r2SCAN gives monoclinic Pd₆As₂Se (C2/m, No. 12) a Pd 4d partial density of states at the Fermi level per eV per Pd atom of 0.33, an As 4s partial density of states at the Fermi level per eV per As atom of 0.091, an As 4p partial density of states at the Fermi level per eV per As atom of 0.40 and a Se 4p partial density of states at the Fermi level per eV per Se atom of 0.65. HSE06 predicts that CsAuAl2Br8 (R-3) has a theoretical band-gap energy of 3.29 eV. r2SCAN predicts that orthorhombic BaPdF₄ (Fddd, No. 70) has an energy above the ground-state hull of 75 meV/atom, a cohesive energy of the solid of 4.35 eV atom⁻¹ and a D_calc of 5.17 g/cm^3. As measured, BaPdF4 (KBrF4 type, I4/mcm) has a density of 5.17 g/cm³ (pycnometry). r2SCAN+rVV10 predicts that monoclinic Ba₂YAg₅Se₆ (C2/m, No. 12) has a silver 4d occupation number per atom of 9.8, a mean energy of the filled silver 4d states measured from the valence band edge of -3.84 eV, a barium 5p occupation number per atom of 6.0, a mean energy of the filled barium 5p states measured from the valence band edge of -13.03 eV, an yttrium 4d occupation number per atom of 1.8 and a selenium 4p occupation number per atom of 5.0.